zinc orthosilicate(110) surface (space group I$\bar{4}$2d, tetragonal), t$_{film}$ = 12.4 Å / DFT-PBE (remark: doubtful: it includes the strain energy of another functional's geometry) / surface energy per unit area 0.89 J/m^2
tetragonal hafnium(IV) oxide(100) surface, t$_{film}$ = 10.7 Å / DFT-r2SCAN (remark: doubtful: it includes the strain energy of another functional's geometry) / surface energy per unit area 1.35 J/m^2
In4PN3 (space group P-43m) / MACE-MPA-0 (machine-learned potential) / highest Gamma-point phonon wavenumber of the calculated cell 472.5 1/cm / formation energy referenced to the F$\bar{4}$3m phases of InP and InN 82.05 meV per atom
HfSSe (space group P$\bar{3}$m1, trigonal), two-dimensional (2D) nanosheet, layer count 4 / DFT (LDA) / cleavage energy E$_{cl}$ 0.22 J/m^2
zirconium monosulfide(110) surface (space group P4/nmm, tetragonal), t$_{film}$ = 10.2 Å / DFT-PBE / average DOS within approximately ±0.2 eV of the Fermi level 0.610 states/eV per atom
GaAl$_2$As$_3$(100) surface (space group I$\bar{4}$m2, tetragonal), t$_{film}$ = 8.1 Å / revPBE / electron affinity χ 3.84 eV
CdPSe$_3$ (space group R$\bar{3}$, rhombohedral), two-dimensional (2D) nanosheet, layer count 2 / rev-vdW-DF2 / mean distance to the closest neighbouring atom 2.340 Å / thickness excluding van der Waals radii 10.29 Å / mean interlayer spacing ⟨d⟩ 6.712 Å
M'-type yttrium orthotantalate(010) surface, t$_{film}$ = 11.1 Å / DFT (LDA) / ionisation energy 7.68 eV